Q: What does rev-vdW-DF2 give for RhCl(CO)$_{2}$* dissociation into RhCl(CO)* and CO* on H-precovered Rh(111) (11.9 H/nm²) (cell cross-section 1.01 nm^2)?
A: The Rh-C bond length in the transition state (breaking bond) is 2.43 Å, the magnitude of the imaginary frequency at the transition state in the rigid-slab approximation is 118 cm⁻¹, the total net Bader charge of the adsorbed species in the TS geometry is -0.37 e and the zero-point vibrational energy correction to the forward reaction barrier is -0.03 eV.

Task: estimate the rev-vdW-DF2 result for the reaction Rh(C2H4)(Cp)* → Rh(Cp)* + C2H4* on Si-terminated MnP-type RhSi(011) (axes b < a < c).
Answer: Rh-C bond length in the transition state (breaking bond) 2.85 Å, magnitude of the imaginary frequency at the transition state in the rigid-slab approximation 124 cm⁻¹, total net Bader charge of the adsorbed species in the TS geometry -0.06 e and zero-point vibrational energy correction to the forward reaction barrier -0.06 eV